DFT results

According to PBEsol+D3, a neutral arsenic vacancy defect (site 4 of 6) in GaB5As6 (space group No. 8) (36-site supercell, all Δμ = 0 relative to the elemental phases) (remark: doubtful: it includes the strain energy of another functional's geometry) has a defect formation energy of 5.23 eV.
According to MACE-MPA-0 (machine-learned potential), neutral hydrogen in an interstitial position in beta-Si3N4 (42-atom supercell, Si-rich conditions) has a defect formation energy of 0.33 eV.
At the PBE+D3(BJ) level, a neutral antimony vacancy defect in SbSI (space group No. 62) (24-site supercell, all Δμ = 0 relative to the elemental phases) shows a defect formation energy of 3.73 eV.
At the MACE-MPA-0 (machine-learned potential) level, a neutral O vacancy (next to 1 Cu and 3 Sc) in ScCu2AlO4 (space group P-3m1) (32-atom cell, from the pure elements) shows a defect formation energy of 5.84 eV.